Simulation summary

An O–O defect pair (O_i–O_i) in quartz (SiO2) (space group P3221, #154) (charge +1, C1 but nearly C2 symmetry, local vibrational mode: the only one, mainly a stretch of O-O) was studied in r²SCAN, where its proportion of the vibrational mode's kinetic energy carried by one atom of the defect's oxygen pair equals 0.50, its fractional contribution to the mode's kinetic energy from the defect's other oxygen atom equals 0.50 and its angle between the c axis and the displacement of the other of the two O atoms in the defect equals 27 °.

A N–Bi defect pair (N_i–Bi_Si) in diamond cubic Si (space group Fd-3m, #227) (charge +2, Cs symmetry, local vibrational mode: the 3rd highest of 3, mostly of atoms other than the defect's N) was studied in r²SCAN, where its kinetic energy distribution (KED) fraction for one silicon atom 1.78 Å from the defect's nitrogen equals 0.33, its kinetic energy distribution (KED) fraction for one silicon atom 1.74 Å from the defect's nitrogen equals 0.27, its kinetic energy distribution (KED) fraction for one silicon atom 1.71 Å from the defect's nitrogen equals 0.14 and its fraction of the mode's kinetic energy localized on the defect's N atom equals 0.03.

A B–Al defect pair (B_Si–Al_Si) in 4H-SiC (space group P63mc, #186) (4H polytype, charge -1, Cs symmetry, local vibrational mode: the 3rd highest of 3, mostly of atoms other than the defect's B, in a phonon gap) was studied in r²SCAN, where its kinetic energy distribution (KED) fraction for one carbon atom 1.60 Å from the defect's boron equals 0.45, its kinetic energy distribution (KED) fraction for one carbon atom 1.66 Å from the defect's boron equals 0.12, its kinetic energy distribution (KED) fraction for one carbon atom 1.67 Å from the defect's boron equals 0.11 and its fractional contribution to the mode kinetic energy from an Al atom in the neighbourhood of the defect equals 0.03.

A P atom occupying a Hf lattice site (P_Hf) in baddeleyite-type HfO2 (charge -1, C1 symmetry, local vibrational mode: the only one) was studied in r²SCAN (remark: may lie within the host's longitudinal optical band), where its squared amplitude of the normalised mass-weighted eigenvector on one O atom at a distance of 1.65 Å from the defect P equals 0.33, its squared amplitude of the normalised mass-weighted eigenvector on one O atom at a distance of 1.66 Å from the defect P equals 0.32, its fraction of the mode's kinetic energy localized on the defect's P atom equals 0.14 and its squared amplitude of the normalised mass-weighted eigenvector on one O atom at a distance of 1.69 Å from the defect P equals 0.08.

Within r²SCAN, B on Si's site next to interstitial H in beta-Si3N4 (space group P63/m) (charge 0, C1 symmetry, local vibrational mode: the highest of 4, mainly a stretch of N-H) is found to have a fraction of the mode's kinetic energy localized on the defect's H atom of 0.94, a squared amplitude of the normalised mass-weighted eigenvector on one N atom at a distance of 1.01 Å from the defect H of 0.06 and an angle between the c axis and the displacement of the defect H atom of 35 °.